DFT results

MoTe2, sheet; Stillinger-Weber (force field) (remark: without LO-TO splitting); highest zone-center phonon frequency 331 cm-1
diamond (C); r2SCAN0; calculated smallest direct gap 7.819 eV; vs experiment: smallest direct gap 7.2 eV (diamond, 298 K)